{"compound": "NiIrCu6", "space_group": "#123", "system": "biaxially strained by +2% in the (001) plane", "method": "HSE06 hybrid DFT", "calculated band gap [eV]": 0.00}
{"compound": "S", "space_group": "#136", "system": "at a pressure of 4 GPa", "method": "rev-vdW-DF2", "remark": "doubtful", "density of states within about 0.2 eV of the Fermi level [states/eV per atom]": 0.559, "mean Fermi velocity [10⁵ m/s]": 4.908}